HSE06+D3 gives tin sulfide (SnS) (Pnma) a theoretical least direct gap of 1.21 eV, a theoretical band gap with spin-orbit coupling of 0.90 eV, a density of 5.43 g/cm³ and an energy above competing phases of -102 meV/atom. In the lab, it shows a smallest direct gap of 1.3 eV (orthorhombic), a band gap of 1.1 eV (orthorhombic, approximate) and a density of 5.08 g/cm³ (orthorhombic).
HSE06 hybrid DFT gives tin molybdenum oxide (SnMoO4) (P213) a theoretical least direct gap of 3.84 eV and a theoretical band gap with spin-orbit coupling of 3.79 eV.
optB86b-vdW predicts that ilmenite TiSnO3 has a theoretical least direct gap of 1.59 eV.
HSE06 hybrid DFT predicts that α-BeSO4 has a theoretical least direct gap of 9.53 eV.
HSE06 hybrid DFT gives lead hafnium oxide (Pb3Hf2O7) (Fmm2) a theoretical least direct gap of 3.57 eV, a density of 9.73 g/cm³ and an energy above competing phases of 89 meV/atom.
HSE06 hybrid DFT gives BeCN2 (R3m) a theoretical least direct gap of 2.69 eV.
HSE06 hybrid DFT gives CeGeO4 (I41/amd) a theoretical least direct gap of 3.37 eV.
HSE06 hybrid DFT predicts that LiNbO3-type MgSiO3 has a theoretical least direct gap of 7.58 eV. Measurements on MgSiO3 (enstatite, Pbca) find a band gap of 8.8 eV (300 K, normal-incidence specular reflectance).